Simulation summary

With r²SCAN, we obtain for LiSiBO₄ (Pc) a formation energy from the elements of -2.77 eV/atom.
With r²SCAN, we obtain for Ti₂Ru₂Si (R3̄m) a formation energy from the elements of -0.75 eV/atom.
Calculations on TaCo₄Ge₄ (P2₁/m) with r²SCAN yield a formation energy from the elements of -0.13 eV/atom.
With r2SCAN+rVV10, we obtain for Bi₃SbTe₆ (P2₁/m) a formation energy from the elements of -0.19 eV/atom.
Calculations on Mn₄Fe₄C (I4/mmm) with r²SCAN yield a formation energy from the elements of 0.09 eV/atom.
With r²SCAN, we obtain for Cu2NiIn (R3m) a formation energy from the elements of -0.01 eV/atom.
Calculations on YCu₃O₃ (P2/c) with r²SCAN yield a formation energy from the elements of -1.67 eV/atom.
Calculations on PtAlCrSe₄ (P2₁/m) with r2SCAN+rVV10 yield a formation energy from the elements of -0.62 eV/atom.